Computed values

When a supported Ru6 cluster on the bare (10-10) facet of ZnO in the wurtzite (B4) structure (unreacted adsorbed state) is calculated with GGA-PBEsol (remark: the same calculation in r2SCAN+rVV10 missed its lab check; the flat form isn't level), the energy of the heaped or upright form less the flat-lying form is -1.16 eV.

We ran LAK with a full core hole on r2SCAN geometries on an O atom (neighbours Ga at 1.89 Å (which has 4 O), Ga at 1.92 Å (4 O), In at 2.20 Å (5 O), Zn at 2.20 Å (5 O); 2.54 Å from the defect) at an O vacancy (charge +2; the missing O was bonded to 3 In and 1 Ga; nearest metals Ga at 2.2 Å, In at 2.2 Å, In at 2.3 Å, In at 2.6 Å and Ga at 3.4 Å) in amorphous InGaZnO4 (1 eV broadening, energy scale calibrated to ZnO's measured peak) (remark: such values missed their lab check; a learned potential made the glass) and found that its oxygen K-edge XAS onset (0.25 Mb cross-section threshold) is 532.41 eV, its center of gravity of the O K-edge absorption from 528 to 548 eV is 538.78 eV, its 1st peak energy in O K-XANES (of 4 peaks) is 533.8 eV, its E_peak (O K-edge XAS, 2nd of 4 peaks) is 536.7 eV, its O K-edge absorption peak energy (3rd of 4 peaks) is 539.3 eV and its E_peak (O K-edge XAS, peak 4 of 4) is 545.0 eV.

We ran r²SCAN on o-Hf0.75Zr0.25O2 (Pca2₁, polar) with 4.69% of O sites vacant and uncompensated (0 GPa, Hf24Zr8O61 quasirandom supercell, single configuration, single domain, 1-axis on the long axis, 3-axis on the polarization vector as defined from cubic fluorite) (remark: not checked against measurements) and found that its piezoelectric coefficient d33 is -2.9 pm/V, its piezoelectric coefficient d31 is -2.6 pm/V, its piezoelectric coefficient d32 is -1.8 pm/V, its piezoelectric coefficient d15 is -2.6 pm/V, its piezoelectric coefficient d24 is 7.0 pm/V and its piezoelectric strain coefficient d33,f of a laterally clamped film, along c is -4.24 pm/V.

When the reaction 2 Co(CH2CHCH2)(CO)3(g) + 1/2 Si2Cl6(g) + 5/2 H2(g) → Co2Si(s) + 3/2 CH3CHCH2(g) + 3/4 C2H4(g) + 6 CO(g) + 3 HCl(g) is calculated with ωB97M-V with measured sublimation enthalpies and rev-vdW-DF2's formation energy of the solid (remark: this method missed its lab check), the 298 K reaction enthalpy is 0.27 eV.

When a theta-Al2O3 (-201) slab model (space group C2/m, 6 cation layers, no substrate) (orientation given in the axes of a 11.8 × 2.9 × 5.6 Å cell, both faces clean) is calculated with r2SCAN+rVV10 (remark: not checked against measurements), the d_1,2 (cation layers numbered from the surface, mean of both surfaces) is 1.591 Å, the d_2,3 (cation layers numbered from the surface, mean of both surfaces) is 2.798 Å and the d_3,4 (cation layers numbered from the surface, mean of both surfaces) is 1.711 Å.

We ran r²SCAN on Si at the coincidence interface of Cu(111) with N-terminated WC-type TaN(0001) (substituting for Cu 0.8 Å from the interface plane, one solute atom per 0.66 nm², matched at 4:3 surface cells, rotated by 30°, TaN strained by -0.6% and -0.6%) (remark: not checked against measurements; an idealized interface, with no sites tried inside the TaN) and found that its impurity segregation energy with respect to the substitutional position in bulk Cu (negative = attractive) is 0.00 eV.

When a Zn atom (bonded to 4 O; 3.42 Å from the defect) at interstitial H (charge -1; as H on metal; nearest metals Ga at 1.6 Å, Zn at 1.8 Å, Zn at 2.8 Å, Ga at 2.9 Å and Ga at 2.9 Å) in a-GaZnO (Ga:Zn = 1:2) is calculated with LAK on r2SCAN geometries (remark: such values missed their lab check; a learned potential made the glass; usually not the lowest form at this charge), the ⁶⁷Zn quadrupolar coupling constant C_Q is -16.4 MHz.

We ran r2SCAN+rVV10//rev-vdW-DF2 on the reaction SiH3Cl* → SiH3* + Cl* on Si-terminated C49-TiSi2(021) (axes a < c < b) (remark: not checked against measurements) and found that its reaction energy at infinite separation of the adsorbed species is -1.44 eV.